{"compound": "SrPd", "space_group": "Pm-3m", "system": "spin-orbit: if heavy", "method": "linear response in r²SCAN", "electron-phonon coupling λ in r2SCAN, with any correction for spin-orbit coupling": 0.13}